{"compound": "amorphous oxide with a metal composition of In:Ga:Zn = 3:2:1", "system": "O atom (bonded to 1 In, 1 Ga and 2 Zn; 2.75 Å from the defect) at interstitial H (charge -1; as H on metal; nearest metals Zn at 1.7 Å, Zn at 1.8 Å, Ga at 3.1 Å, Zn at 3.1 Å and Ga at 3.2 Å)", "method": "HSE06 on r2SCAN geometries", "remark": "such values missed their lab check; a learned potential made the glass; usually not the lowest form at this charge", "quadrupole coupling C_Q of ¹⁷O [MHz]": -3.30}
{"compound": "amorphous indium-zinc oxide (5:1 In:Zn)", "system": "In atom (bonded to 6 O; 3.92 Å from the defect) at an O vacancy with one H 2.8 Å away (charge -1; as H on metal; the missing O was bonded to 3 In; the metals nearest to the vacant site are In at 1.5 Å, In at 1.9 Å, In at 2.3 Å, In at 2.8 Å and In at 3.4 Å)", "method": "r2SCAN", "remark": "such values missed their lab check, which had only other elements; a learned potential made the glass; metals trap two of the electrons, and in HSE06 such forms are almost never as stable as charge +1", "quadrupole coupling C_Q of ¹¹⁵In [MHz]": 166, "field-gradient asymmetry η": 0.42}
{"compound": "(1-102) face of alpha-phase Al2O3, hydroxylated to 4.1 terminally bound and 4.1 bridge-bonded OH per nm²", "system": "C atom (in C5H7O2; bonded to 3 H and C; one of 2 alike) of reacted acetylacetone (enol) (split into C5H7O2 (on Al) and H (on O)), coverage 0.82 per nm²", "method": "PBEsol ΔSCF on r2SCAN+rVV10 geometries", "remark": "other products may be lower", "core-level C 1s binding energy (from the vacuum level of the adsorbate-free surface, calibrated to one measured line) [eV]": 290.11}
{"compound": "wurtzite GaN", "space_group": "P63mc", "system": "Be on Ga's site next to Mg on Ga's site, net spin 1 μB at charge +1 and 0 μB at charge 0", "method": "DD-r2SCAN", "remark": "one charge is never the lowest (negative U); the spin is unsure; from an extrapolated curve; such barriers missed their lab check, and real ones can be far lower", "Marcus capture barrier (electron capture at charge +1) [eV]": 0.76, "classical capture barrier from the configuration-coordinate curves (hole capture at charge 0) [eV]": 0.05, "Marcus capture barrier (hole capture at charge 0) [eV]": 0.05}
{"compound": "H interstitial in amorphous In-W-O (In:W = 5:1)", "system": "mean over samples, Fermi level at the conduction band minimum, against ½H2", "method": "HSE06", "remark": "a learned potential made the glass; the activation energy is too high, to judge by measurements on In-Ga-Zn oxides", "lowest formation energy plus long-range migration barrier (charge +1) [eV]": 0.46}
{"compound": "Sc(Me-amd)Cp2 adsorbed on Al/Sc-terminated Al3Sc(111) precovered with 10.3 Sc per nm²", "system": "2.03 nm² cell, Me-amd: N,N'-dimethylacetamidinate", "method": "optB88-vdW//rev-vdW-DF2", "remark": "the same calculation in rev-vdW-DF2 missed its lab check on clean surfaces; the program warned about an electronic state; an adsorbate's ring lies on the surface, and has nearly left its metal; an adsorbed state may be short-lived; it may split as it lands", "adsorption energy (negative if bound) [eV]": -4.25}
{"compound": "iridium (Ir)", "space_group": "Fm-3m", "system": "step kink (step edge ∥ [1-10]) on the (110) surface, unreconstructed, from the vicinal (15 17 -3) surface with kinks 8.1 Å apart and terraces 10.2 Å wide, for the Ir atom with 6 neighbours within 3.25 Å", "method": "PBEsol", "outward displacement from the bulk site (normal to the vicinal surface) [Å]": -0.19, "mean change in its bond lengths from the bulk [%]": -3.6, "centre of its occupied d states (relative to the Fermi level) [eV]": -2.79}
{"compound": "wurtzite aluminum nitride", "space_group": "P6_3mc", "system": "point defect Co_Al, charge 0, spin 2, about Cs symmetry, nucleus: N with 3 Al at 1.88 to 1.91 Å and 1 Co at 1.93 Å, 1.93 Å from the atom with the most spin, mean of 3 alike", "method": "r2SCAN on HSE06 geometries", "remark": "in a test radical the isotropic part was over 25% off the all-electron value", "isotropic ¹⁴N hyperfine coupling a [MHz]": 6.69, "axial ¹⁴N hyperfine coupling b (A∥ = a + 2b) [MHz]": 1.50}
{"compound": "Aurivillius-phase strontium bismuth tantalate", "space_group": "Cmc2_1", "system": "point defect Au_Bi", "method": "r2SCAN", "distance from the Au atom to its nearest neighbour, O (charge +3) [Å]": 1.96, "displacement of the Au atom from the lattice site (charge +3) [Å]": 0.80, "distance from the Au atom to its nearest neighbour, O (charge 0) [Å]": 1.99, "displacement of the Au atom from the lattice site (charge 0) [Å]": 1.02, "distance from the Au atom to its nearest neighbour, O (charge -2) [Å]": 2.34, "displacement of the Au atom from the lattice site (charge -2) [Å]": 0.13}
{"compound": "F migration toward the Si-terminated (021) face of ZrSi2 from below", "system": "axes c < a < b, 1.6 F atoms/nm², from its most stable site up to 2.58 Å deep to that on the surface", "method": "BEEF-vdW on rescaled rev-vdW-DF2 geometries", "remark": "not checked against measurements", "overall barrier (without zero-point energy) [eV]": 0.31}
{"compound": "niobium trialuminide (NbAl3)", "space_group": "I4/mmm", "system": "chlorine trapped by the niobium vacancy, Cl next to 8 Al", "method": "r2SCAN", "remark": "rough, from a coarse k-mesh", "relaxation volume [Å³]": 9.3}
{"compound": "a-Ga2O3", "system": "O atom (bonded to 3 Ga; 2.81 Å from the defect) at an O vacancy holding one H (charge +1; as H on metal; the missing O was bonded to 3 Ga; nearest metals Ga at 1.9 Å, Ga at 1.9 Å, Ga at 2.2 Å, Ga at 3.2 Å and Ga at 3.4 Å)", "method": "r2SCAN", "remark": "not checked against measurements; a learned potential made the glass; without the cell's charged background, about 0.2 eV higher per unit of positive charge; with the core hole its sign may differ", "initial-state O 1s binding-energy shift (relative to its element's mean in the defect-free film) [eV]": 0.36, "initial-state O 1s binding-energy shift (relative to the same atom without the defect) [eV]": 0.34}
{"compound": "excess Mg atom in non-crystalline W64B20N16", "system": "relaxed from the largest voids, mean over sites", "method": "r2SCAN", "remark": "not checked against measurements; a learned potential made the glass; the glass settled further at some sites", "solution energy (against bulk Mg) [eV]": 0.70}
{"compound": "clean (-111)-oriented monoclinic HfO2 surface", "system": "Cl atom (bonded to 2 Hf of the surface) of reacted SOCl2 (split into ClOS (on Hf and O) and Cl (on Hf)), coverage 0.76 per nm²", "method": "PBEsol ΔSCF on r2SCAN+rVV10 geometries", "remark": "its lab check passed, but had no case like this; other products may be lower", "core-level Cl 2p3/2 binding energy (from the vacuum level of the adsorbate-free surface, calibrated to one measured line) [eV]": 203.66}
{"compound": "amorphous In-Ga oxide (In:Ga = 2:1)", "system": "H atom (neighbours In at 1.90 Å (which has 5 O), In at 2.29 Å (5 O), In at 2.33 Å (5 O); nearest O at 2.61 and 2.62 Å) at an O vacancy holding one H (charge +1; as H on metal; the missing O was bonded to 4 In; nearest metals In at 2.2 Å, In at 2.2 Å, In at 2.4 Å, In at 2.6 Å and In at 3.6 Å)", "method": "HSE06 on r2SCAN geometries", "remark": "such values missed their lab check, which had only other elements; a learned potential made the glass", "quadrupole coupling C_Q of ²H [MHz]": 0.032, "field-gradient asymmetry η": 0.61}
{"compound": "amorphous indium-gallium oxide (1:2 In:Ga)", "system": "O atom (bonded to 2 In and 1 Ga; 3.86 Å from the defect) at interstitial H (charge +1; as a hydroxyl; nearest metals Ga at 2.4 Å, Ga at 2.5 Å, In at 2.6 Å, Ga at 2.9 Å and In at 3.3 Å)", "method": "LAK on r2SCAN geometries", "remark": "such values missed their lab check; a learned potential made the glass; includes a lasting rearrangement of the glass", "quadrupole coupling C_Q of ¹⁷O [MHz]": -4.49}
{"compound": "amorphous oxide with a metal composition of In:Ga:Zn = 1:2:1", "system": "Ga atom (bonded to 5 O at 1.86 to 1.96 Å), defect-free, quenched sample 5", "method": "HSE06 on r2SCAN geometries", "remark": "such values missed their lab check; a learned potential made the glass", "quadrupole coupling C_Q of ⁷¹Ga [MHz]": 8.2}
{"compound": "[ReO3(C2HO4)(H2O)2] in water", "system": "distorted octahedral, singlet, ligand bound by 1 carboxyl O, protonated at carboxyl O; ligand, in any protonation state: oxalate", "method": "B3LYP-D4/C-PCM with no outer waters", "bond length from Re to the ligand's carboxyl O [Å]": 2.133, "bond length from Re to oxo [Å]": 1.713, "shortest bond length from Re to water [Å]": 2.232, "longest bond length from Re to water [Å]": 2.249}
{"compound": "amorphous gallium-zinc oxide (1:1 Ga:Zn)", "system": "Zn atom (bonded to 4 O; 3.13 Å from the defect) at an O vacancy holding one H (charge +1; as H on metal; the missing O was bonded to 2 Ga and 1 Zn; nearest metals Ga at 1.6 Å, Ga at 2.0 Å, Zn at 2.5 Å, Zn at 3.1 Å and Zn at 3.3 Å)", "method": "r2SCAN", "remark": "not checked against measurements; a learned potential made the glass; without the cell's charged background, about 0.2 eV higher per unit of positive charge; with the core hole its sign may differ", "initial-state Zn 1s binding-energy shift (relative to its element's mean in the defect-free film) [eV]": 0.32, "initial-state Zn 1s binding-energy shift (relative to the same atom without the defect) [eV]": 0.52}
{"compound": "α-cristobalite SiO2(101) surface with 4.9 single silanol groups/nm²", "system": "reaction O-Pd(acac)* + HCOOH → O-Pd(O2CH)* + Hacac (co-reactant's ligand exchange; following O-H* + Pd(acac)2 → O-Pd(acac)* + Hacac; the grafted Pd is bonded to one O and one OH of the surface), 1.63 nm² cell", "method": "transition-state theory on HSE06-D3(BJ)//r2SCAN+rVV10 with a ωB97M-V cluster correction", "remark": "r2SCAN+rVV10 missed its lab check on barriers; the products lie above the transition state", "log10 of the rate constant of crossing the barrier in s⁻¹ (from the adsorbed state, 300 °C)": 1.7, "log10 of the rate constant of crossing the barrier in s⁻¹ (from the adsorbed state, 400 °C)": 3.4}
{"compound": "single bromine atom on a suspended single-layer 1H-WS2 membrane with one sulfur atom missing from its upper side", "method": "HSE06-D3(BJ) on r2SCAN+rVV10 geometries", "remark": "r2SCAN+rVV10 missed the one such barrier measured; bonds of the sheet break open; partly strain, at r2SCAN+rVV10's lattice constant", "energy relative to an adatom on the pristine sheet (at the transition state for passing through) [eV]": 6.69}
{"compound": "orthorhombic lead zirconate", "system": "point defect F_O, on the 4g site with 2 Zr + 1 Pb neighbours at a mean 2.21 Å", "method": "HSE06", "remark": "this charge state isn't settled", "distance from the F atom to its nearest neighbour, Zr (charge +1) [Å]": 2.21, "displacement of the F atom from the lattice site (charge +1) [Å]": 0.20, "distance from the F atom to its nearest neighbour, Zr (charge -3) [Å]": 2.25, "displacement of the F atom from the lattice site (charge -3) [Å]": 1.07}
{"compound": "interstitial F at the Σ5 (310)[001] symmetric tilt grain boundary in θ-CuAl2", "system": "2.2 solute atoms per nm²", "method": "r2SCAN", "remark": "may include another fault beside the boundary", "shortest F-Al distance [Å]": 1.76, "expansion normal to the boundary, relative to the clean one [Å]": 0.06}
{"compound": "a shorted capacitor of polar (Pca21) Hf0.5Zr0.5O2 (001) between Hf-ended HfN(111) electrodes", "system": "8 cation planes thick, ordered alloy, rock-salt HfN strained to fit the film, abrupt single-domain model, polarization counted from cubic fluorite, polarized from bottom to top, with one O moved from the film's outermost layer into the electrode at the bottom interface, one per 79 Å², neutral cell, planes counted from the interface that the polarization points away from", "method": "r2SCAN+rVV10", "remark": "not checked against measurements; the electrode is strained by up to 5.3%; the film became distorted at an interface", "defect-induced band shift relative to the Fermi level in cation plane 1 [eV]": 0.17, "defect-induced band shift relative to the Fermi level in cation plane 2 [eV]": 0.04, "defect-induced band shift relative to the Fermi level in cation plane 3 [eV]": 0.08, "defect-induced band shift relative to the Fermi level in cation plane 4 [eV]": 0.06, "defect-induced band shift relative to the Fermi level in cation plane 5 [eV]": 0.04, "defect-induced band shift relative to the Fermi level in cation plane 6 [eV]": 0.01}
{"compound": "carbon (C)", "space_group": "Fd-3m", "system": "S_C–C_i pair, charge +2, C1 symmetry, local vibrational mode: the highest of 3 found about its light atoms, mainly a stretch of C-C", "method": "r2SCAN", "isotope shift of the harmonic wavenumber (¹³C in place of ¹²C at the defect's C) [cm-1]": -36.7, "isotope shift of the harmonic wavenumber (¹³C in place of ¹²C at a C 1.30 Å from the defect's C) [cm-1]": -33.0}
{"compound": "HfSiO4", "space_group": "I41/amd", "system": "Ge on Hf's site, charge +1, spin 1/2, about C1 symmetry, nucleus: Ge with 6 O at 1.89 to 2.01 Å, part of the defect, 2.91 Å from the atom with the most spin", "method": "PBEsol on HSE06 geometries", "remark": "the sign means little, as η is near 1", "quadrupole coupling eQVzz/h of ⁷³Ge [MHz]": -23.1}
{"compound": "dicobalt hexacarbonyl tert-butylacetylene adsorbed on bare Al(111)", "system": "coverage 0.91 per nm², intact", "method": "r2SCAN+rVV10", "remark": "at best metastable, as a reacted form is lower in r2SCAN+rVV10", "deformation energy of the surface [eV]": 0.00, "deformation energy of the adsorbate [eV]": 0.01, "interaction energy of the deformed adsorbate and surface [eV]": -0.72, "nonlocal dispersion term of the adsorption energy [eV]": -0.58}
{"compound": "Ru(CO)4(a) → Ru(CO)3(a) + CO(a) on oxygen-precovered ruthenium (0001) at 5.9 O nm⁻²", "system": "1.02 nm² cell", "method": "harmonic transition-state theory on rev-vdW-DF2", "remark": "this method missed its lab check on clean surfaces' barriers; the layer rearranges into a higher form than its reference, and a lower one may exist; may be too fast, as any rise to the separated fragments isn't counted", "log10 of the forward rate constant in s⁻¹ (200 °C)": 11.0, "log10 of the forward rate constant in s⁻¹ (300 °C)": 11.3, "log10 of the forward rate constant in s⁻¹ (400 °C)": 11.4, "log10 of the reaction probability per collision from the gas (300 °C, if the layer doesn't block it)": 0.0}
{"compound": "amorphous oxide with a metal composition of In:Ga:Zn = 5:1:3", "system": "O atom (bonded to 2 In and 1 Zn; 2.51 Å from the defect) at interstitial H (charge -1; as H on metal; nearest metals In at 1.8 Å, In at 1.9 Å, Zn at 2.7 Å, Zn at 3.4 Å and In at 3.4 Å)", "method": "HSE06 on r2SCAN geometries", "remark": "such values missed their lab check; a learned potential made the glass; usually not the lowest form at this charge; includes a lasting rearrangement of the glass", "quadrupole coupling C_Q of ¹⁷O [MHz]": 5.34}
{"compound": "adsorbate-free Cu (100) facet", "system": "surface Cu atom (bonded to 8 Cu, and to Si of the adsorbate; level with the adsorbate-free surface's top heavy atom) beside reacted trisilylamine (split into H8NSi3 (on Cu) and H (on Cu)), coverage 0.99 per nm²", "method": "r2SCAN on r2SCAN+rVV10 geometries", "remark": "other products may be lower", "Bader charge of Cu (ground state) [e]": -0.03, "Bader charge of Cu (with the core hole, counting its charge) [e]": 0.45}
{"compound": "inverse spinel zinc orthostannate", "space_group": "P4_122", "system": "point defect As_O, on the 8d site with 3 Zn + 1 Sn neighbours at a mean 2.04 Å", "method": "HSE06", "remark": "a lower state may be missing; not checked against measurements", "lowest stable charge [e]": -1}
{"compound": "fourth TS on the aqueous pathway for NH3-induced Si–N bond cleavage in the Si(NHSiH3)3–NH2 cluster representing silicon nitride", "system": "3 further explicit waters, etchant at 1 mol/L, associative path; at this point: Si-N breaks", "method": "ωB97M-V/SMD//B3LYP-D4", "Si-N Wiberg bond order (bond to the leaving group)": 0.12, "intrinsic atomic orbital charge on the central Si [e]": 1.70, "intrinsic atomic orbital charge on the leaving N [e]": -0.83}